Simulation summary

Within transition-state theory on RPBE with r2SCAN+rVV10's prefactor, a single Hf adatom on Mo(211) (remark: the same calculation in r2SCAN+rVV10 missed its lab check on barriers) is found to have a per-path rate constant for hopping in the lowest-barrier direction at 25 °C of 140000 s⁻¹, a per-path rate constant for hopping in the lowest-barrier direction at 100 °C of 3.8e+06 s⁻¹, a per-path rate constant for hopping in the lowest-barrier direction at 250 °C of 1.6e+08 s⁻¹ and a per-path rate constant for hopping in the lowest-barrier direction at 400 °C of 1.3e+09 s⁻¹. The Te-C pair (Te_{As}–C_{As}) in CuAu-type InGaAs2 (In and Ga in alternate (001) planes (the real alloy is mostly random), charge 0, atom: Te with 2 Ga at 2.74 to 2.85 Å and 2 In at 2.84 Å, part of the defect) was studied in PBEsol ΔSCF on r2SCAN geometries (remark: such values missed their lab check, which had only other elements; one k-point can split like atoms by about 0.3 eV), where its ΔE_B(Te 3d) relative to Te_As (q = +1) equals -0.31 eV. Within r2SCAN, a Zn atom (with a share of the trapped electrons; neighbours O at 1.96, 1.99 and 2.08 Å; nearest metal In at 2.82 Å; 4.08 Å from the defect) at interstitial H (charge -1; as a hydroxyl; nearest metals Zn at 2.5 Å, In at 2.5 Å, Zn at 2.5 Å, In at 2.9 Å and Zn at 3.1 Å) in amorphous In-Zn oxide (In:Zn = 2:1) (remark: a learned potential made the glass; it may ionize in a larger cell; metals trap two of the electrons, and in HSE06 such forms are almost never as stable as charge +1) is found to have a Δn_s in the atomic sphere relative to the same atom without the defect of 0.05. Within HSE06, an O atom (bonded to 2 Si at 1.62 Å with an angle of 128°; 3.6 Å from the defect's centre; 2.8 Å into the amorphous SiO2 from the interface) at a Si dangling bond (backed by three Si, a model of the Pb1 centre) with Al in place of the Si (charge 0; 0.8 Å into the Si from the interface) in a stack of SiO2 on Si(001) (remark: one small model of the interface) is found to have a ground-state intrinsic atomic orbital charge q_IAO of O of -0.93 e. The reaction SiH2(g) + Cl* → SiH2Cl* (insertion in a surface bond) at a surface Ge atom on Cl-covered Ge(001)-2×1 (2.56 nm² cell) was studied in RPBE//r2SCAN+rVV10 (remark: not checked against measurements; a structure isn't fully relaxed), where its adsorption energy before reaction (negative if bound) equals -0.49 eV. Zn diffusion along the coincidence interface of Rh(111) with N-terminated TiN(111) (matched at 16:13 surface cells, rotated by 13.9°, TiN strained by -0.4% and -0.4%) was studied in PBEsol (remark: the same calculation in r2SCAN missed its lab check; an idealized interface), where its E_segr vs the solute in its ground-state site in bulk Rh (<0 = bound) equals -0.38 eV. The etch step H(g) → H (on its neighbour Si), with the surface's Ge-Si parted (the first reaction of H• near the Ge-Si back bond of (*Si)2GeH2; once the site has reacted with 1 H2) on Si0.5Ge0.5(100)-(2×1), with one H on each dimer atom (near the site: one Si atom starts bonded to Si at 2.36, Ge at 2.38, Ge at 2.39, Ge at 2.40 Å, 1.22 nm² cell) was studied in r2SCAN+rVV10 (remark: one random arrangement of the alloy), where its difference in zero-point vibrational energy between the product and the separated reactants equals 0.19 eV. Within TASK on r2SCAN geometries, 4H-SiC (P63mc) with Be on 2.78% of the C sites (1.3×10²¹ cm⁻³) (periodic array of neutral dopants, site beside 4 Si (quasi-cubic), at the undoped r2SCAN lattice, site symmetry 3m, no spin-orbit coupling) (remark: not checked against measurements; another form is close in energy, and other methods may prefer it; the valence band edge is ill-defined) is found to have a theoretical ε̄_p(min) − E_V of the in-gap Be p level, minority spin of 1.05 eV, a theoretical onset of the minority-spin Be p-derived gap state above the VBM of 0.82 eV, a theoretical top of the spin-minority Be p states within the gap relative to the valence band maximum of 1.36 eV, a minority-spin in-gap Be p level occupation of 64 % and a fraction on the beryllium atom of the minority-spin Be p level in the gap of 26 %. Within RPBE//rev-vdW-DF2, Ta(CH3O)2(NH2)* dissociation to Ta(CH3O)2(NH)* + H* over ε-TaN(10-11) with N termination (remark: the barrier may be too low, as DFT didn't follow the whole path) is found to have an E_TS − E_IS, with the adsorbed reactant as initial state of 0.70 eV. Within HSE06, the Te-B pair (Te_{Si}–B_{Si}) in c-Si (charge 0, spin 1/2, about Cs symmetry, nucleus: Te with 1 B at 2.40 Å and 3 Si at 2.64 to 2.66 Å, part of the defect, 2.66 Å from the atom with the most spin) (remark: the cell is far too small for this state; sensitive to the k-mesh; the isotropic part lacks core polarization; in a test radical the isotropic part was over 25% off the all-electron value) is found to have an isotropic ¹²⁵Te hyperfine coupling a of -3005 MHz and an anisotropic ¹²⁵Te hyperfine constant b (A∥ = a + 2b) of -9.15 MHz. The etch step (*O)SiF3 + Cl2(g) → *OCl + SiClF3(g) (Cl2 breaking the last Si-O back bond; once the site has reacted with 1 HF) on amorphous SiO2 with a surface OH density of 4.1 nm⁻² (at the Si that starts bonded to F at 1.56, F at 1.57, F at 1.58 and O at 1.59 Å, whose 1.59 Å bond breaks, 1.45 nm² cell) was studied in r2SCAN+rVV10 (remark: one patch of a glass that a learned potential made; one site of one small amorphous model; the surface is metastable, as it has a lower form), where its product O-Cl bond length (new bond) equals 1.70 Å. a shorted capacitor of wurtzite Al0.67Sc0.33N (0001) on Pt(111) and under Nb-ended NbN(111) (8 cation planes thick, ordered alloy with zigzag chains of the rarer cation, fcc Pt and rock-salt NbN strained to fit the film, abrupt single-domain model) was studied in RPBE on r2SCAN+rVV10 geometries (remark: not checked against measurements; the top electrode is strained by up to 5.0%), where its up-polarity energy with respect to down polarity equals 2.64 J/m². A C atom (in C3H7O; bonded to 3 H and C; one of 2 alike) of reacted AlMe2(OiPr) (split into Al (on N), 2 × CH3 (on Si) and C3H7O (on Si)) on clean (0001) surface of β-Si3N4 (coverage 0.67 per nm²) was studied in PBEsol ΔSCF on r2SCAN+rVV10 geometries (remark: its lab check passed, but had no case like this; the surface is metastable, as it has a lower form; other products may be lower), where its C 1s core-level binding energy (CLBE, from the surface's pre-adsorption vacuum level, aligned to one measured peak) equals 289.85 eV. Within r2SCAN ΔSCF, an In atom (with a share of the trapped electrons; neighbours O at 2.14, 2.18, 2.26 and 2.41 Å; nearest metal In at 2.93 Å; 2.09 Å from the defect) at an O vacancy (charge 0; the missing O was bonded to 2 In and 1 Zn; nearest metals In at 2.0 Å, In at 2.1 Å, Zn at 2.6 Å, Zn at 2.8 Å and Zn at 3.4 Å) in amorphous In-Zn mixed oxide with a molar In-to-Zn ratio of 1:3 (remark: not checked against measurements; a learned potential made the glass; it may ionize in a larger cell) is found to have a XPS chemical shift ΔE_b of the In 3d level relative to its mean in the defect-free film of -0.49 eV. The reaction Si-O + H2 → Si-H + H-O of one molecule with one Si-O bond in SiOₓ (amorphous, x = 1.75, cell formula Si40O70) (at one 1.61 Å bond picked as typical, with the attacked Si bonded to 4 O, and the leaving O to 2 Si at an angle of 123° to the bond) was studied in r2SCAN+rVV10 (remark: this method missed its lab check on reaction energies; the glass is a bond-switching model), where its overall reaction energy from the free gas molecule and guest-free glass to the product (negative if downhill) equals 1.96 eV. O vacancy close to the Al0.25Ga0.75N(0001)/Al2O3 interface (1.1 Å into the amorphous Al2O3 from interface 1, the Ga face, (0001), of Al0.25Ga0.75N against Al2O3, total charge 0, reaction: the O vacancy + H2 → 2 H on its cations) was studied in r2SCAN+rVV10 (remark: one path at one site in one model; the start was held apart, and is no minimum; not checked against measurements), where its initial-state energy on the reaction path, measured from the bare neutral site and isolated H2 equals 0.96 eV. Within HSE06 on r2SCAN geometries, Ge on As's site at the As core of the 90° Shockley partial in BAs (space group F-43m) (Burgers vector 1/6⟨112⟩, line along ⟨110⟩, glide plane (111), core structure: glide set, with the double-period reconstruction, one defect per 13.5 Å of line) (remark: the same calculation in r2SCAN missed its lab check in Si; the clean core has a lower form, which was corrected for; includes the potential of a charged line, which depends on the cell) is found to have a defect–dislocation binding energy for q = -1, positive for attraction of 1.22 eV. Cr replacing Mg in periclase (MgO) (charge +2, spin 1, about C2h symmetry, nucleus: O with 1 Cr at 1.98 Å and 5 Mg at 2.12 to 2.27 Å, 1.98 Å from the atom with the most spin, mean of 2 alike) was studied in DD-PBE0 on HSE06 geometries, where its a_iso(¹⁷O) equals 0.19 MHz, its anisotropic part b of the ¹⁷O hyperfine interaction (A∥ = a_iso + 2b) equals 2.78 MHz, its ¹⁷O NQCC equals -3.37 MHz and its ∫(ρ↑ − ρ↓) dV over the atom's Voronoi cell equals 0.025 electrons. Within r2SCAN, a Zn atom (bonded to 4 O; 3.36 Å from the defect) at an O vacancy (charge 0; the missing O was bonded to 1 Ga and 2 Zn; nearest metals Zn at 1.3 Å, Ga at 1.6 Å, Zn at 1.7 Å, Zn at 3.4 Å and Ga at 3.5 Å) in amorphous Ga-Zn oxide (Ga:Zn = 1:2) (remark: not checked against measurements; a learned potential made the glass; with the core hole its sign may differ) is found to have an initial-state Zn 1s core-level binding energy shift relative to the Zn average in the defect-free film of -0.55 eV and a Zn 1s BE shift (initial state only, same atom, defective minus pristine) of -0.14 eV. Au on Ta's site in ferroelectric LiTaO3 (space group R3c) (with the pure elements as reservoirs) was studied in r2SCAN with HSE06 band edges (remark: not checked against measurements), where its defect formation energy at mid-gap equals 12.30 eV and its ground-state defect charge for E_F − E_V = E_g/2 equals 0.00 e. an As vacancy in the interfacial region of pseudomorphic Al0.25Ga0.75As on GaAs(001) (0.7 Å into the GaAs from interface 1, at a site bonded to 4 Ga) was studied in HSE06 (remark: one site in one model; this method missed its lab check), where its trap energy E_T − E_V for the +1/-1 transition, with respect to the GaAs valence band equals 0.67 eV, its E_c − E(+1/-1), GaAs equals 0.58 eV, its trap energy E_T − E_V for the +1/-1 transition, with respect to the Al0.25Ga0.75As valence band equals 0.81 eV and its E_c − E(+1/-1), Al0.25Ga0.75As equals 0.76 eV. an O vacancy with added F near the interface of amorphous Al2O3 on β-Ga2O3(-201) (1.0 Å into the amorphous Al2O3 from interface 2) was studied in r2SCAN (remark: one site in one model; shallow levels aren't counted), where its stable charge across the gap of β-Ga2O3 equals 1 e. Within RPBE//rev-vdW-DF2, the reaction SiHCl3* → SiHCl2* + Cl* on Si-terminated PtSi(011) (axes b < a < c) precovered with 5.1 F per nm² (1.58 nm² cell) (remark: the reactant is unbound in this method, so this means little) is found to have an E_TS − E_IS, with the adsorbed reactant as initial state of 2.56 eV. Within rev-vdW-DF2//r2SCAN+rVV10, the reaction O-Y(MeCp)2* + H2O → O-Y(MeCp)(OH)* + MeCpH (co-reactant's ligand exchange; following O-H* + Y(MeCp)3 → O-Y(MeCp)2* + MeCpH; the grafted Y is bonded to one O and one OH of the surface) on hydroxylated cubic bixbyite Y2O3(111) with 3.1 bridging OH groups per nm² (1.94 nm² cell) (remark: not checked against measurements) is found to have an adsorption energy before reaction (negative if bound) of -0.96 eV, a reaction energy ΔE, separated reactants → separated products of 0.21 eV, a reaction energy ΔE, separated reactants → separated products, at the most favorable site found of -0.55 eV, an energy change from separated reactants to products still adsorbed on the surface of -0.25 eV and a ΔE_des of the gaseous product of 0.46 eV. The vacancy-Be pair (V_{Ga}–Be_{Ga}) in β-Ga2O3 (charge -1, spin 1/2, on the Ga site with 4 O at a mean 1.84 Å and the Ga site with 6 O at a mean 2.00 Å, about C1 symmetry, nucleus: Ga with 5 O at 1.87 to 1.99 Å, part of the defect, 3.3 Å from the atom with the most spin) was studied in HSE06 (remark: this charge is never the stable one; the ground state is unsure; the isotropic part lacks core polarization), where its smallest-magnitude principal value of the ⁶⁹Ga hyperfine tensor equals -3.47 MHz, its ⁶⁹Ga A-tensor eigenvalue of intermediate magnitude equals -4.48 MHz and its largest-magnitude principal value of the ⁶⁹Ga hyperfine tensor equals -4.61 MHz. The H-Mn pair (H_{i}–Mn_{Ga}) in wurtzite GaN (charge +1, spin 2, about Cs symmetry, nucleus: Ga with 4 N at 1.92 to 1.99 Å, 2.78 Å from the atom with the most spin) was studied in HSE06 (remark: the isotropic part lacks core polarization), where its Fermi contact term for ⁶⁹Ga equals 12.4 MHz and its Ga-69 dipolar hyperfine constant A_dip (A∥ = A_iso + 2A_dip) equals 0.98 MHz. The recoil ejection of Al(NH2) from the surface of AlN(10-10), with one NH2 on each top Al and one H on each top N (kick along the outward normal to the group Al(NH2) as a whole, which has 3 Al-N bonds to the surface and whose Al lies 2.49 Å below the highest atom, 0.93 nm² cell at 0 K) was studied in PBEsol on r2SCAN geometries (remark: not checked against measurements), where its frozen-geometry removal energy E_rem of neutral Al(NH2) equals 9.54 eV. the first transition state in the aqueous oxidation of the Ge-Si bond of Ge(OH)3-SiH3 (a cluster model of SiGe) by H2O2 with F⁻ (3 further explicit waters, etchant at 1 mol/L, its parts already together, multistep oxidation; at this point: Si-F forms) was studied in ωB97M-V/SMD//B3LYP-D4, where its Ge(central)–Si(leaving) Wiberg index equals 0.90, its IAO-derived charge of the germanium center equals 1.28 e and its IAO charge on the leaving Si equals 0.53 e. Within rev-vdW-DF2//r2SCAN+rVV10, the reaction O-Ta(NMe2)4* + H2O → O-Ta(NMe2)3(OH)* + HNMe2 (co-reactant's ligand exchange; following O-H* + Ta(NMe2)5 → O-Ta(NMe2)4* + HNMe2; the grafted Ta is bonded to two O of the surface) on hydroxylated ZrO2(001) of the monoclinic phase, with 7.5 bridging OH groups per nm² (1.07 nm² cell) (remark: not checked against measurements) is found to have a reactant adsorption energy (negative if bound) of -0.63 eV, an overall reaction energy ΔE (isolated reactants → isolated products) of -0.69 eV and a ΔE_rxn (separated reactants → separated products, best site found) of -1.39 eV. Within r2SCAN with a full core hole, an O atom (of a hydroxyl; neighbours In at 2.12 Å (which has 5 O), In at 2.14 Å (5 O), In at 2.63 Å (6 O); H at 0.991 Å; 0.99 Å from the defect) at interstitial H (charge +1; as a hydroxyl; nearest metals Ga at 2.6 Å, In at 2.7 Å, In at 2.8 Å, In at 2.9 Å and Zn at 3.3 Å) in amorphous 5:1:6 indium-gallium-zinc oxide (remark: such values missed their lab check; a learned potential made the glass) is found to have a defect-induced shift of the same atom's O K-edge onset of 2.20 eV and a shift in the center of gravity of the O K-edge absorption relative to the same atom without the defect of 1.28 eV. WF6/GaSb(110), clean surface (coverage 0.63 per nm², intact) was studied in r2SCAN+rVV10 (remark: the gap nearly closes, so it's sensitive to the cell and method), where its length of the shortest adsorbate-to-surface F-Ga bond equals 2.35 Å and its largest change in W–F bond distance upon adsorption equals 0.056 Å. Within HSE06 band edges on the r2SCAN+rVV10 line-up, a shorted capacitor of polar (Pca21) Hf0.5Zr0.5O2 (111) between Pt(111) electrodes (10 cation planes thick, ordered alloy, fcc Pt strained to fit the film, abrupt single-domain model, polarization counted from cubic fluorite) (remark: this method missed its lab check; an electrode reconstructed) is found to have a φ_Bn at the interface where P points from the electrode into the film of 2.85 eV, a Schottky barrier for electrons Φ_Bn (P toward the contact) of 2.82 eV, a hole Schottky barrier height with polarization pointing away from the interface of 2.89 eV and a hole Schottky barrier height with polarization pointing toward the interface of 2.92 eV.